Crystal & System & Functional & Remark & Result \\
\hline
amorphous Al2O3 with 7.2 OH per nm² & reaction MoCl5 → MoCl4* + Cl* at a full inhibitor layer of hexafluoroacetylacetone (enol) (bound by Hhfac + OH* → C5HO2F6* + H2O; 2.7 per nm²), less one molecule per cell,, 1.11 nm² cell, gas at 10 Pa & transition-state theory on HSE06-D3(BJ)//r²SCAN+rVV10 & not checked against measurements; in the adsorbed product the ligand only bridges to the surface; one patch of a glass that a learned potential made; the product can fall back, so it assumes a further step that takes 1 s; the slab has a lower form; with estimated vibrations & log10 of the net rate per site in s⁻¹, ignoring competing reactions (250 °C) -10.5; log10 of the net rate per site in s⁻¹, ignoring competing reactions (400 °C) -11.3; log10 of the net rate per site in s⁻¹, ignoring competing reactions (550 °C) -11.7 \\
a-SiO2 slab with 4.1 surface OH per nm² & reaction OH* + APTES → C9H22NO3Si* + H2O (APTES = (3-aminopropyl)triethoxysilane), lateral cell area 1.45 nm², under 10 Pa of gas & transition-state theory on HSE06-D3(BJ)//r²SCAN+rVV10 & r2SCAN+rVV10 missed its lab check on sticking probabilities; a lower path may exist; one patch of a glass that a learned potential made; the slab has a lower form; with estimated vibrations & log10 of the net rate per site in s⁻¹, ignoring competing reactions (150 °C) -8.0; log10 of the net rate per site in s⁻¹, ignoring competing reactions (250 °C) -5.0; log10 of the net rate per site in s⁻¹, ignoring competing reactions (350 °C) -4.9; log10 of the net rate per site in s⁻¹, ignoring competing reactions (450 °C) -4.8 \\
bare Cu(111) & reaction Hf(NEtMe)4 → Hf(NEtMe)3* + NEtMe* (Hf(NEtMe)4 = tetrakis(ethylmethylamido)hafnium) at a full inhibitor layer of ethanol (bound by EtOH → C2H5O* + ½ H2; 4.7 per nm²), less one molecule per cell,, 1.48 nm² cell, gas at 10 Pa & transition-state theory on rev-vdW-DF2//r²SCAN+rVV10 & not checked against measurements; a product has no bond to the surface, and might desorb; from a constrained structure, not a true saddle; includes a rearrangement of the surface; the inhibitors move aside, over an unknown barrier; the product can fall back, so it assumes a further step that takes 1 s; with estimated vibrations & log10 of the net rate per site in s⁻¹, ignoring competing reactions (150 °C) -4.5; log10 of the net rate per site in s⁻¹, ignoring competing reactions (250 °C) -6.5; log10 of the net rate per site in s⁻¹, ignoring competing reactions (350 °C) -8.1 \\
bare ruthenium(0001) & reaction HfCl4 → HfCl3* + Cl* at a full inhibitor layer of benzaldehyde (bound by benzaldehyde → C7H5O* + ½ H2; 2.5 per nm²), less one molecule per cell,, lateral cell area 1.57 nm², under 10 Pa of gas & transition-state theory on rev-vdW-DF2//r²SCAN+rVV10 & not checked against measurements; an unconfirmed saddle; other bonds change too; the inhibitors move aside, over an unknown barrier; the product can fall back, so it assumes a further step that takes 1 s; with estimated vibrations & log10 of the net rate per site in s⁻¹, ignoring competing reactions (150 °C) 2.7; log10 of the net rate per site in s⁻¹, ignoring competing reactions (250 °C) 0.9; log10 of the net rate per site in s⁻¹, ignoring competing reactions (350 °C) -1.3 \\
non-crystalline Si3N4 with 4.3 surface NH2 and 4.3 surface NH per square nanometer & reaction [C5H9O2]* + MoCl5 → Cl* + [C5H9O2]MoCl4 at a full inhibitor layer of pivalic acid (bound by tBuCOOH + NH2* → C5H9O2* + NH3; 3.4 per nm²), less one molecule per cell,, lateral cell area 1.16 nm², under 10 Pa of gas & transition-state theory on r²SCAN+rVV10 & not checked against measurements; its edge-sharing tetrahedra may be unusually reactive; one patch of a glass that a learned potential made; the slab has a lower form; with estimated vibrations & log10 of the net rate per site in s⁻¹, ignoring competing reactions (250 °C) -19.7; log10 of the net rate per site in s⁻¹, ignoring competing reactions (400 °C) -15.8; log10 of the net rate per site in s⁻¹, ignoring competing reactions (550 °C) -13.3 \\
clean TiN(100) & reaction CF3COOH → O2CCF3* + H* (with the H going to the surface's N), lateral cell area 1.16 nm², under 10 Pa of gas & transition-state theory on r²SCAN+rVV10 & this method missed its lab check on sticking probabilities; no saddle was found; the product can fall back, so it assumes a further step that takes 1 s & log10 of the net rate per site in s⁻¹, ignoring competing reactions (150 °C) 4.4; log10 of the net rate per site in s⁻¹, ignoring competing reactions (250 °C) 4.3; log10 of the net rate per site in s⁻¹, ignoring competing reactions (350 °C) 2.8; log10 of the net rate per site in s⁻¹, ignoring competing reactions (450 °C) 0.5 \\
a-HfO2 slab with 6.7 surface OH per nm² & reaction O-[C4H12NSi]* + HfCp(NMe2)3 → O-Hf(C5H5)(NMe2)2* + [C4H12NSi]NMe2 (HfCp(NMe2)3 = (cyclopentadienyl)tris(dimethylamido)hafnium) at a full inhibitor layer of bis(dimethylamino)dimethylsilane (bound by SiMe2(NMe2)2 + H* → SiC4H12N* + C2H7N; 1.7 per nm²), lateral cell area 1.19 nm², under 10 Pa of gas & transition-state theory on HSE06-D3(BJ)//r²SCAN+rVV10 & not checked against measurements; a higher saddle may lie on the way; an unconfirmed saddle; one patch of a glass that a learned potential made; other bonds change too; with estimated vibrations & log10 of the net rate per site in s⁻¹, ignoring competing reactions (150 °C) -23.5; log10 of the net rate per site in s⁻¹, ignoring competing reactions (250 °C) -20.4; log10 of the net rate per site in s⁻¹, ignoring competing reactions (350 °C) -18.3 \\
bare tungsten(110) & reaction [C5H14NSi]* + Zr(NMe2)4 → NMe2* + [C5H14NSi]Zr(NMe2)3* (Zr(NMe2)4 = tetrakis(dimethylamido)zirconium) at a full inhibitor layer of (dimethylamino)trimethylsilane (bound by SiMe3(NMe2) → SiC5H14N* + ½ H2; 2.0 per nm²), lateral cell area 1.48 nm², under 10 Pa of gas & transition-state theory on rev-vdW-DF2//r²SCAN+rVV10 & not checked against measurements; the product can fall back, so it assumes a further step that takes 1 s; with estimated vibrations & log10 of the net rate per site in s⁻¹, ignoring competing reactions (150 °C) -26.3; log10 of the net rate per site in s⁻¹, ignoring competing reactions (250 °C) -23.0; log10 of the net rate per site in s⁻¹, ignoring competing reactions (350 °C) -22.3 \\
bare molybdenum(110) & reaction Mo(CO)6 → Mo(CO)5* + CO* at a full inhibitor layer of ethanethiol (bound by EtSH → C2H5S* + ½ H2; 5.9 per nm²), less one molecule per cell,, lateral cell area 1.54 nm², under 10 Pa of gas & transition-state theory on r²SCAN+rVV10 & not checked against measurements; from a constrained structure, not a true saddle; the inhibitors move aside, over an unknown barrier; the top may be a constrained point on the way into the layer; with estimated vibrations & log10 of the net rate per site in s⁻¹, ignoring competing reactions (150 °C) -14.7; log10 of the net rate per site in s⁻¹, ignoring competing reactions (250 °C) -12.2; log10 of the net rate per site in s⁻¹, ignoring competing reactions (350 °C) -10.5 \\